First-principles data

According to transition-state theory on HSE06-D3(BJ)//r2SCAN+rVV10, tetrakis(dimethylamido)hafnium adsorbed on a full inhibitor layer of butylamine (bound by BuNH2 → C4H11N*; 1.7 per nm²), less one molecule per cell, on amorphous Si$_{3}$N$_{4}$ with 4.3×10¹⁴ cm⁻² NH$_{2}$ and 4.3×10¹⁴ cm⁻² NH (1.16 nm² supercell) (remark: not checked against measurements; one patch of a glass that a learned potential made; the slab has a lower form; with estimated vibrations) has an Arrhenius parameter E$_{a}$ of molecular desorption at 250 °C of 1.49 eV, a base-10 logarithm of the rate constant for desorption of the intact molecule in s⁻¹ at 150 °C of 6.0, a base-10 logarithm of the rate constant for desorption of the intact molecule in s⁻¹ at 250 °C of 9.4 and a base-10 logarithm of the rate constant for desorption of the intact molecule in s⁻¹ at 350 °C of 11.7.

According to transition-state theory on optB88-vdW//r2SCAN+rVV10, (1-ethyl-1,4-cyclohexadiene)(ethylbenzene)ruthenium adsorbed on a full inhibitor layer of (dimethylamino)trimethylsilane (bound by SiMe3(NMe2) + H* → SiC3H9* + C2H7N; 2.8 per nm²), less one molecule per cell, on amorphous SiO2 with 4.1 OH per nm² (1.45 nm² cell) (remark: not checked against measurements; one patch of a glass that a learned potential made; the slab has a lower form; with estimated vibrations) has an Arrhenius parameter E$_{a}$ of molecular desorption at 250 °C of 1.04 eV, a base-10 logarithm of the rate constant for desorption of the intact molecule in s⁻¹ at 150 °C of 6.7, a base-10 logarithm of the rate constant for desorption of the intact molecule in s⁻¹ at 250 °C of 9.1 and a base-10 logarithm of the rate constant for desorption of the intact molecule in s⁻¹ at 350 °C of 10.7.

At the transition-state theory on optB88-vdW//r2SCAN+rVV10 level, RuO4 adsorbed on a full inhibitor layer of bis(dimethylamino)dimethylsilane (bound by SiMe2(NMe2)2 → SiC6H17N2* + ½ H2; 1.9 per nm²), less one molecule per cell, on Ru (0001), bare (1.57 nm² supercell) (remark: not checked against measurements; with estimated vibrations) shows an Arrhenius parameter E$_{a}$ of molecular desorption at 250 °C of 4.44 eV, a base-10 logarithm of the rate constant for desorption of the intact molecule in s⁻¹ at 150 °C of -35.2, a base-10 logarithm of the rate constant for desorption of the intact molecule in s⁻¹ at 250 °C of -25.1 and a base-10 logarithm of the rate constant for desorption of the intact molecule in s⁻¹ at 350 °C of -18.2.

At the transition-state theory on r2SCAN+rVV10 level, bis(ethylbenzene)molybdenum adsorbed on a full inhibitor layer of aniline (bound by aniline + OH* → C6H6N* + H2O; 4.5 per nm²), less one molecule per cell, on amorphous Al2O3 with 7.2 OH per nm² (1.11 nm² cell) (remark: not checked against measurements; one patch of a glass that a learned potential made; the slab has a lower form; with estimated vibrations) shows an Arrhenius parameter E$_{a}$ of molecular desorption at 250 °C of 0.77 eV, a log10(A$_{des}$ / s⁻¹) for molecular desorption at 250 °C of 18.4, a base-10 logarithm of the rate constant for desorption of the intact molecule in s⁻¹ at 150 °C of 9.2, a base-10 logarithm of the rate constant for desorption of the intact molecule in s⁻¹ at 250 °C of 11.0 and a base-10 logarithm of the rate constant for desorption of the intact molecule in s⁻¹ at 350 °C of 12.2.